Computed values

Crystal, Space group, Case, Method, Result, expt.
Ta4Ti3C7, No. 8, "biaxial ε∥ = -3%, (001) plane", DFT (PBEsol), electronic DOS in a window of about ±0.4 eV centered on the Fermi energy 0.289 states/eV per atom; ⟨σ∥⟩ (tension positive) -22.08 GPa, -
TiNbCN, No. 8, "biaxial ε∥ = -1.5%, (001) plane", DFT (PBE), electronic DOS in a window of about ±0.4 eV centered on the Fermi energy 0.334 states/eV per atom, -
NbW3Si8, No. 65, -, DFT (PBEsol), electronic DOS in a window of about ±0.4 eV centered on the Fermi energy 0.236 states/eV per atom, -
Ta5W5N12, No. 150, strained +4.5% in shear between [11-20] and [1-100], DFT (PBEsol), electronic DOS in a window of about ±0.4 eV centered on the Fermi energy 0.324 states/eV per atom; strain energy 7.032 meV/atom; tangential stress 5.761 GPa, -
MnS2, No. 205, (001)-layered antiferromagnetic order, DFT (PBEsol), electronic DOS in a window of about ±0.4 eV centered on the Fermi energy 0.700 states/eV per atom; maximum local spin moment 1.223 μB; ΔE vs. FM start 11.21 meV per Mn atom, "MnS2 (pyrite, Pa-3): ordered moment = 5 μB (for Mn)"
Cu3Mn, No. 47, "biaxial ε∥ = +1.5%, (001) plane", DFT (PBEsol), electronic DOS in a window of about ±0.4 eV centered on the Fermi energy 0.605 states/eV per atom; maximum local spin moment 3.370 μB; strain energy 3.845 meV/atom; ⟨σ∥⟩ (tension positive) 3.797 GPa, -
Mg3Cu5O8, No. 6, -, DFT (PBEsol), electronic DOS in a window of about ±0.4 eV centered on the Fermi energy 0.799 states/eV per atom, -
CSi3, No. 156, at 1.5 GPa, r2SCAN+rVV10, electronic DOS in a window of about ±0.4 eV centered on the Fermi energy 0.153 states/eV per atom, -
HfVS4, P-3m1, +1% biaxial strain in the (0001) plane, DFT (PBE), electronic DOS in a window of about ±0.4 eV centered on the Fermi energy 0.400 states/eV per atom; electron spin polarization in an energy window around EF 79.68 %; maximum local spin moment 1.405 μB, -
Ti7C3N4, No. 107, "biaxial ε∥ = +1%, (001) plane", DFT (PBEsol), electronic DOS in a window of about ±0.4 eV centered on the Fermi energy 0.325 states/eV per atom; strain energy 3.792 meV/atom; ⟨σ∥⟩ (tension positive) 6.313 GPa, -
PbSiGe2, No. 1, "P1 site ordering, fraction of unlike pairs = 58%", DFT (PBEsol), electronic DOS in a window of about ±0.4 eV centered on the Fermi energy 0.134 states/eV per atom, -
ZrSi5C5Sn, No. 8, -, DFT (PBE), electronic DOS in a window of about ±0.4 eV centered on the Fermi energy 0.160 states/eV per atom, -